Q: What does optB88-vdW on rev-vdW-DF2 geometries give for an ordered monolayer of the phosphonic acid C4H11O3P (R-PO(OH)2 → RPO3H* + ½ H2, R = butyl) on bare (111)-oriented copper surface (coverage 3.64 molecules nm⁻², 1 per surface cell) (remark: this kind of calculation missed its lab check; such changes were mostly too negative; noisy by about 0.05 eV)?
A: The work function change upon coating is -0.97 eV.

Q: What does rev-vdW-DF2 give for an ordered monolayer of the aminosilane C22H49NSi (O-H* + R-SiMe2(NMe2) → O-SiMe2R* + HNMe2, R = octadecyl) on (0001)-oriented α-Al2O3 with a hydroxylated surface (15.3 bridging OH sites/nm²) (coverage 3.41 molecules nm⁻², 2 per surface cell) (remark: this kind of calculation missed its lab check; such changes were mostly too negative)?
A: The coating-induced work function change Δφ from the vacuum level shift under flat-band conditions is 0.51 eV.

Task: estimate the r2SCAN+rVV10 on rev-vdW-DF2 geometries result for an ordered monolayer of the alcohol C10H5F17O (R-OH → RO* + H*, R = 1H,1H,2H,2H-perfluorodecyl, H* on a surface anion) on unmodified Cu2O (111) surface (coverage 2.15 molecules nm⁻², 2 per surface cell) (remark: this kind of calculation missed its lab check; such changes were mostly too negative; a non-stoichiometric surface may be more stable; protons moved, so the layer isn't quite the equation's product; includes a rearrangement of the surface).
Answer: coating-induced work function change Δφ from the vacuum level shift under flat-band conditions -1.04 eV

Q: What does optB88-vdW on rev-vdW-DF2 geometries give for an ordered monolayer of the phosphonic acid C6H7O3P (R-PO(OH)2 → RPO3H* + ½ H2, R = phenyl) on bare (110)-oriented molybdenum surface (coverage 3.58 molecules nm⁻², 1 per surface cell) (remark: this kind of calculation missed its lab check; such changes were mostly too negative; noisy by about 0.05 eV)?
A: The work function change upon coating is -1.88 eV.

Q: What does rev-vdW-DF2 give for an ordered monolayer of the thiol C11H24OS (R-SH → RS* + ½ H2, R = 11-hydroxyundecyl) on bare (0001)-oriented cobalt surface (coverage 5.44 molecules nm⁻², 2 per surface cell) (remark: this kind of calculation missed its lab check; such changes were mostly too negative)?
A: The work function change upon coating is -1.98 eV.

Q: What does rev-vdW-DF2 give for an ordered monolayer of the thiol C12H26S (R-SH → RS* + H*, R = dodecyl, H* on a surface anion) on bare wurtzite ZnO(10-10) (4.47 molecules per nm², 3 per cell) (remark: this kind of calculation missed its lab check; such changes were mostly too negative)?
A: The coating-induced work function change Δφ from the vacuum level shift under flat-band conditions is -0.90 eV.

Q: What does optB88-vdW on rev-vdW-DF2 geometries give for an ordered monolayer of the carboxylic acid C9H18O2 (R-COOH → RCOO* + H*, R = octyl, H* on a surface anion) on clean monoclinic HfO2(001) (coverage 3.79 molecules nm⁻², 1 per surface cell) (remark: this kind of calculation missed its lab check; such changes were mostly too negative; includes a rearrangement of the surface)?
A: The coating-induced work function change Δφ from the vacuum level shift under flat-band conditions is -1.94 eV.

Q: What does BEEF-vdW on rev-vdW-DF2 geometries give for an ordered monolayer of the phosphonic acid C12H27O3P (R-PO(OH)2 → RPO3* + H2, R = dodecyl) on unmodified TiN (100) surface (coverage 3.2 molecules nm⁻², 2 per surface cell) (remark: this kind of calculation missed its lab check; such changes were mostly too negative)?
A: The work function change upon coating is 0.88 eV.

Task: estimate the r2SCAN+rVV10 on rev-vdW-DF2 geometries result for an ordered monolayer of the sulfonic acid C10H5F17O3S (R-SO3H → RSO3* + ½ H2, R = 1H,1H,2H,2H-perfluorodecyl) on bare (110)-oriented tungsten surface (coverage 3.54 molecules nm⁻², 1 per surface cell) (remark: this kind of calculation missed its lab check; such changes were mostly too negative).
Answer: work function change upon coating -1.35 eV

Q: What does BEEF-vdW on rev-vdW-DF2 geometries give for an ordered monolayer of the phosphonic acid C8H19O3P (R-PO(OH)2 → RPO3H* + ½ H2, R = octyl) on bare (0001)-oriented ruthenium surface (coverage 3.97 molecules nm⁻², 1 per surface cell) (remark: this kind of calculation missed its lab check; such changes were mostly too negative)?
A: The work function change upon coating is -2.32 eV.

Q: What does BEEF-vdW on rev-vdW-DF2 geometries give for an ordered monolayer of the carboxylic acid C12H24O2 (R-COOH → RCOO* + H*, R = undecyl, H* on a surface anion) on TiO2 (anatase, (101) surface, no adsorbates) (coverage 3.45 molecules nm⁻², 2 per surface cell) (remark: this kind of calculation missed its lab check; such changes were mostly too negative)?
A: The coating-induced work function change Δφ from the vacuum level shift under flat-band conditions is -0.98 eV.

Q: What does BEEF-vdW on rev-vdW-DF2 geometries give for an ordered monolayer of the sulfonic acid C18H38O3S (R-SO3H → RSO3* + H*, R = octadecyl, H* on a surface anion) on clean monoclinic ZrO2(-111) (coverage 2.25 molecules nm⁻², 1 per surface cell) (remark: this kind of calculation missed its lab check; such changes were mostly too negative)?
A: The coating-induced work function change Δφ from the vacuum level shift under flat-band conditions is -0.97 eV.